Calculated properties

Compound  Space group  Theory  Electron effective mass m* [m₀]
Na6Sr3P4S16  R3m, no. 160  r²SCAN  1.60
NaTlF4  P4/mmm, no. 123  r²SCAN  0.50
Er5O4(SeO3)2Cl3  C2/m, no. 12  r²SCAN  1.70
BaSrYNbO6  P222, no. 16  r²SCAN  0.88
K3AuS2  R-3c  r2SCAN+rVV10  0.57
wurtzite-stannite Ag2ZnSiS4  -  r²SCAN  0.24
RbMgAlH6  Imma  r²SCAN  0.46
MgSn(SO4)3  R3c, no. 161  r²SCAN  0.53
C40H26Br2  C2  r2SCAN+rVV10  5.30
Na2CdSnO4  P2/m, no. 10  r²SCAN  0.32
CuGeON  Pmc21, no. 26  r²SCAN  0.53
LuICl2  C2/m, no. 12  r2SCAN+rVV10  0.88
BaNiPaS3  Cmcm, no. 63  r²SCAN  1.60
RbKPbBr4  I4mm, no. 107  r2SCAN+rVV10  0.33
AuSe2Br6  P-1, no. 2  r2SCAN+rVV10  0.91
KYSeS  R3m, no. 160  r2SCAN+rVV10  0.56
Cs3Nd2HoO6  C2/m, no. 12  r²SCAN  0.50
TiNiIrAl  F-43m, no. 216  r²SCAN  1.10
Sr2CaBiP  P4/mmm, no. 123  r2SCAN+rVV10  0.08
TiOF2  C2221, no. 20  r²SCAN  7.20
Fr2Ni3Se4  Fmmm, no. 69  r2SCAN+rVV10  1.10
Ba2Cu2SeSF2  P4mm  r²SCAN  0.47
KWCl6  C2/c  r2SCAN+U+rVV10  8.10
tolbachite (CuCl2)  -  r2SCAN+rVV10  6.40